Computed values

transition-state theory on rev-vdW-DF2//r2SCAN+rVV10 gives HfCl4 adsorbed on a full inhibitor layer of butanethiol (bound by BuSH + OH* → C4H9S* + H2O; 3.1 per nm²), less one molecule per cell, on amorphous Ta2O5 surface bearing 4.7 OH groups per nm² (1.27 nm² periodic slab, gas held at 10 Pa) (remark: not checked against measurements; one patch of a glass that a learned potential made; the slab has a lower form; with estimated vibrations) a log10 of the equilibrium fractional coverage by the intact molecule at 250 °C, ignoring reactions of 0.0.
ωB97M-V/SMD//B3LYP-D4 gives the first transition state in the aqueous oxidation of the Si-H bond of Si(OSiH3)(SiH3)(OH)-H (a cluster model of silicon with oxygen) by HO2⁻ (3 further explicit waters, etchant at 1 mol/L, multistep oxidation; at this point: Si-O forms) a Wiberg bond index of the Si–H bond to the leaving group of 0.81, an IAO net charge q(Si) of the central atom of 1.23 e, a q_IAO(leaving H) of -0.26 e and a Wiberg bond index of the forming Si–O bond of 0.22.